First-principles data

In-Ga-Zn oxide (amorphous, 4:2:3 metal atomic ratio), O atom (neighbours Ga at 1.87 Å (which has 3 O), Zn at 2.08 Å (5 O), In at 2.12 Å (6 O), In at 2.28 Å (6 O); 3.2 Å from the defect) at an O vacancy (charge +1; the missing O was bonded to 1 In, 1 Ga and 1 Zn; nearest metals Ga at 1.9 Å, Zn at 2.4 Å, In at 2.5 Å, Zn at 2.9 Å and In at 3.5 Å); r²SCAN (remark: not checked against measurements; a learned potential made the glass; it may ionize in a larger cell; this form is never the stable one in HSE06); isotropic ¹⁷O hyperfine coupling -50.8 MHz; principal ¹⁷O hyperfine value (smallest in size) -42.8 MHz; principal ¹⁷O hyperfine value (middle in size) -43.1 MHz; principal ¹⁷O hyperfine value (largest in size) -66.4 MHz
HfSiO4 in I41/amd, vacancy of Si, charge -2, spin 1, about C2 symmetry, nucleus: Si with 4 O at 1.62 to 1.63 Å, 3.73 Å from the atom with the most spin, mean of 2 alike; HSE (remark: this charge is never the stable one); net spin on the atom (in its Voronoi cell) 0.009 electrons; net s spin on the atom (in its PAW sphere) 0.003 electrons; net p spin on the atom (in its PAW sphere) 0.006 electrons; net d spin on the atom (in its PAW sphere) 0.003 electrons
methylated amorphous SiO2 (a model of SiOCH), with 2.8 Si-CH3 and 1.4 OH per nm², reaction O-H* + Ru(EtCp)2 → O-Ru(EtCp)* + EtCpH (Ru(EtCp)2 = bis(ethylcyclopentadienyl)ruthenium) at a full inhibitor layer of (dimethylamino)dimethyl(octyl)silane (bound by SiMe2(nOct)(NMe2) + H* → SiC10H23* + C2H7N; 0.7 per nm²), 1.45 nm² cell; optB88-vdW//r2SCAN+rVV10 (remark: not checked against measurements; one patch of a glass that a learned potential made; the slab may have a lower form); transition-state energy (relative to the separated reactants) 1.21 eV; activation barrier (from the adsorbed state) 2.14 eV; shift of the transition-state energy by the inhibitor (inhibited less uninhibited surface, each at its best site) 0.40 eV; reaction energy (from the separated reactants to the adsorbed products) 0.38 eV; reaction energy (from the separated reactants to the separated products) 2.22 eV
melt-quenched amorphous InGaZnO<sub>4</sub> (quench rate 3 K/ps), In atom (neighbours O at 2.06, 2.10, 2.11 and 2.13 Å; nearest metal Zn at 3.21 Å; 4.26 Å from the defect) at an O vacancy (charge +1; the missing O was bonded to 1 Ga and 2 Zn; nearest metals Ga at 1.5 Å, Zn at 2.0 Å, Zn at 2.0 Å, Ga at 2.9 Å and Ga at 3.0 Å); r²SCAN (remark: not checked against measurements; a learned potential made the glass; this method's Ga and In couplings were 30 to 70% too small in two measured radicals; the isotropic part lacks core polarization; this form is never the stable one in HSE06); isotropic ¹¹⁵In hyperfine coupling 202 MHz; principal ¹¹⁵In hyperfine value (smallest in size) 199 MHz; principal ¹¹⁵In hyperfine value (middle in size) 199 MHz; principal ¹¹⁵In hyperfine value (largest in size) 207 MHz
a 5-layer stack of BN in Ab Bc Cb Bc Ca stacking, sites lettered from the bottom, anions in capitals; optB86b-vdW (remark: not checked against measurements); lattice constant (fixed at the lone layer's) 2.510 Å; interlayer binding energy (per interface) 25.45 meV/Å²; electrostatic potential step (vacuum above minus below) 286.5 mV; out-of-plane 2D polarization (positive upward) 2.537 pC/m
gaseous PCl2(NEtMe), name: dichloro(ethylmethylamino)phosphine; r2SCAN-D4//ωB97X-D3(BJ) (remark: not checked against measurements); vertical ionization energy 8.92 eV; adiabatic electron affinity 0.97 eV; anion vertical detachment energy 2.95 eV
beta-silicon nitride, Si interstitial, charge -1, spin 1/2, about Cs symmetry, nucleus: Si with 4 N at 1.72 to 1.80 Å, 2.84 Å from the atom with the most spin, mean of 2 alike; DD-PBE0 on HSE06 geometries; net spin on the atom (in its Voronoi cell) 0.018 electrons
monoclinic zirconium dioxide in #14, H–F complex (H<sub>i</sub>–F<sub>i</sub>), charge -1, spin 1/2, about C1 symmetry, nucleus: F with 3 Zr at 2.11 to 2.48 Å and 2 O at 2.26 to 2.27 Å, part of the defect, 3.43 Å from the atom with the most spin; PBEsol on HSE06 geometries (remark: this charge is never the stable one); net spin on the atom (in its Voronoi cell) 0.004 electrons
an O vacancy with added N near the interface of amorphous Al2O3 on amorphous InGaZnO4, 0.6 Å into the amorphous Al2O3 from interface 1; r²SCAN (remark: one site in one model; a lower structure may be missing; includes a wider rearrangement of the stack; not checked against measurements); passivation reaction energy (negative if exothermic) exchanging atoms with N2 molecules (Fermi level at mid-gap of amorphous InGaZnO4) 3.66 eV; passivation reaction energy (negative if exothermic) from NH3, releasing 3/2 H2 (Fermi level at mid-gap of amorphous InGaZnO4) 4.65 eV
H-covered GaN(0001), reaction GaCH3(g) + H* → GaH(CH3)* (insertion in a surface bond) at a surface Ga atom, H on three top atoms in four, 1.05 nm² cell; RPBE//r2SCAN+rVV10 (remark: not checked against measurements); adsorption energy before reaction (negative if bound) -1.56 eV
non-crystalline In-Zn oxide of metal composition In:Zn = 1:5, In atom (bonded to 5 O; to 6 O without the defect; 2.51 Å from the defect) (the lower in coupling of 2 such) at an O vacancy (charge +2; the missing O was bonded to 3 In and 2 Zn; nearest metals In at 2.5 Å, In at 2.5 Å, Zn at 2.5 Å, In at 2.6 Å and Zn at 2.7 Å); HSE06 on r2SCAN geometries (remark: such values missed their lab check, which had only other elements; a learned potential made the glass); quadrupole coupling C_Q of ¹¹⁵In 112 MHz
α-Al2O3 in R-3c, As on O's site, charge -1, atom: As with 4 Al at 2.13 to 2.21 Å, part of the defect; r2SCAN ΔSCF (remark: such values missed their lab check); core-level As 3d binding-energy shift (relative to As on Al's site at charge +2) -9.04 eV; initial-state part of the As 3d shift (relative to As on Al's site at charge +2) -9.44 eV; final-state (screening) part of the As 3d shift (relative to As on Al's site at charge +2) 0.40 eV
H-terminated Si(111) (one H per surface Si atom), etch step (*Si)GeHF2 + HF(g) → *SiH + GeHF3(g) (HF breaking the last Ge-Si back bond), supercell cross-section 1.15 nm²; HSE06-D3(BJ)//r2SCAN+rVV10 with a ωB97M-V cluster correction (remark: not checked against measurements); adsorption energy before reaction (negative if bound) -0.33 eV; reaction energy (from the separated reactants to the separated products) -0.05 eV; reaction energy (from the separated reactants to the adsorbed products, before desorption) -0.23 eV; desorption energy of the gaseous product 0.18 eV
COOH* → CO* + OH* on Ru(10-11); harmonic transition-state theory on optB88-vdW//rev-vdW-DF2 (remark: the same calculation in rev-vdW-DF2 missed its lab check on barriers); log10 of the forward rate constant in s⁻¹ (200 °C) 9.3; log10 of the forward rate constant in s⁻¹ (300 °C) 10.1; log10 of the forward rate constant in s⁻¹ (400 °C) 10.8; log10 of the backward rate constant in s⁻¹ (300 °C, per site at unit coverages) 0.1
amorphous In-Ga-Zn oxide (In:Ga:Zn = 1:2:1), Ga atom (bonded to 4 O; to 5 O without the defect; 3.61 Å from the defect) at interstitial H (charge -1; as H on metal; nearest metals Ga at 1.7 Å, Zn at 1.7 Å, Ga at 2.5 Å, Zn at 2.7 Å and Ga at 3.0 Å); HSE06 on r2SCAN geometries (remark: such values missed their lab check; a learned potential made the glass; usually not the lowest form at this charge; includes a lasting rearrangement of the glass); quadrupole coupling C_Q of ⁷¹Ga -15.9 MHz
AlB2-type VB2 in P6/mmm, (0001) top surface, current along [11-20], single crystal with fully diffuse surfaces; r2SCAN + a Boltzmann size-effect model (remark: not checked against measurements; its bulk resistivity comes from a calculation that missed its lab check); square-wire resistivity at 295 K (5 nm wide) 26.4 μΩ cm; square-wire resistivity at 295 K (10 nm wide) 17.4 μΩ cm; square-wire resistivity at 295 K (20 nm wide) 12.9 μΩ cm
V_O with added H near the a-Al<sub>2</sub>O<sub>3</sub>/a-InGa<sub>3</sub>Zn<sub>2</sub>O<sub>8</sub> interface, 0.7 Å deep in a-Al<sub>2</sub>O<sub>3</sub>, measured from interface 1; HSE (remark: one site in one model; includes a wider rearrangement of the stack; not checked against measurements); binding energy (positive if bound) relative to a free H atom (charge +1 before and after) 4.14 eV
epsilon1-copper germanide in #59, (011) top surface, current along [100], single crystal, fully diffuse surfaces, setting with a < b; r2SCAN + a Boltzmann size-effect model (remark: not checked against measurements; its bulk resistivity comes from a calculation that missed its lab check); square-wire resistivity at 295 K (5 nm wide) 20.5 μΩ cm; square-wire resistivity at 295 K (10 nm wide) 13.3 μΩ cm; square-wire resistivity at 295 K (20 nm wide) 9.57 μΩ cm
the reaction SiH* → H* + Si* on Mo(110) precovered with 14.3 Si per nm², 1.12 nm² cell; harmonic transition-state theory on r2SCAN+rVV10//rev-vdW-DF2 (remark: the same calculation in rev-vdW-DF2 missed its lab check on clean surfaces' barriers; the surface itself rearranges); log10 of the forward rate constant in s⁻¹ (200 °C) 9.3; log10 of the forward rate constant in s⁻¹ (300 °C) 9.9; log10 of the forward rate constant in s⁻¹ (400 °C) 10.4
the reaction Ni(iPr-amd)2* → Ni(CH3CH(CH2)NC(CH3)NCH(CH3)CH3)(iPr-amd)* + H* on Al/Ni-terminated NiAl(110) precovered with 2.4 CH3 per nm², 1.64 nm² cell, iPr-amd: N,N'-diisopropylacetamidinate; rev-vdW-DF2; C-H distance in the transition state (breaking bond) 1.53 Å; magnitude of the transition state's imaginary frequency (rigid slab) 964 cm-1; net Bader charge on the adsorbate in the transition state -0.70 e; zero-point correction to the forward barrier -0.19 eV
DB_Ge (Ge2O back-bond configuration) with added F near the Al<sub>2</sub>O<sub>3</sub>/Ge(001) interface, 0.2 Å into the germanium from its lower (001) interface with Al<sub>2</sub>O<sub>3</sub> (interface 2); HISS (remark: one site in one model; the site was built around H, so may be tight; a lower structure may be missing; not checked against measurements); binding energy (positive if bound) relative to a free F atom (charge 0 before and after) 4.31 eV; binding energy (positive if bound) relative to a free F atom (Fermi level at the VBM of Ge) 3.81 eV; binding energy (positive if bound) relative to a free F atom (Fermi level at mid-gap of Ge) 4.27 eV; binding energy (positive if bound) relative to a free F atom (Fermi level at the CBM of Ge) 3.81 eV
gas-phase silylation reaction YCl<sub>3</sub> + Si<sub>2</sub>H<sub>6</sub> → Y(SiH<sub>3</sub>)Cl<sub>2</sub> + SiH<sub>3</sub>Cl; ωB97X-D3(BJ); Y-Si distance (new bond in the first product) 2.86 Å; Y-Si Mayer bond order (new bond in the first product) 0.88; Hirshfeld charge on the Y in the first product 0.83 e; Si-Cl distance (new bond in the second product) 2.05 Å; Si-Cl Mayer bond order (new bond in the second product) 1.13; Hirshfeld charge on the Si in the second product 0.34 e
the gas-phase dissociative electron attachment e⁻ + GeH2(NMe3) → GeH(NMe3)⁻ (as loosely held pieces) + H; ωB97M-V//ωB97X-D3(BJ) (remark: not checked against measurements); thermochemical threshold energy at 0 K 2.83 eV
isolated neutral O–Ti diatomic system, lowest state found, referenced to the free atoms; scalar-relativistic ωB97M-V (remark: not checked against measurements); interaction energy (0.9 Å apart) 35.08 eV; interaction energy (1 Å apart) 17.95 eV; interaction energy (1.1 Å apart) 7.629 eV; interaction energy (1.2 Å apart) 1.127 eV; interaction energy (1.3 Å apart) -2.901 eV; interaction energy (1.4 Å apart) -5.201 eV